r2SCAN + defect scattering theory run on CoSi2 in Fm-3m, Si antisite on the Co site (SiCo) (remark: not checked against measurements) finished: dilute-limit defect resistivity per at.% = 7.26 μΩ cm per at.%